First-principles data

## MgAu2SiSe4 in I-42m
r²SCAN results
average volume per atom: 24.8 A^3/atom

## Zr2RuHg in P4/mmm
HSE results
formation energy from the elements: -0.50 eV per atom

## TaNbP2 in Pmm2
r2SCAN+rVV10+SOC results
calculated energy band gap: 0.00 eV

## Ru2PdSi2 in P4/mbm
SevenNet-0 (machine-learned potential) results
average volume per atom: 13.6 A^3/atom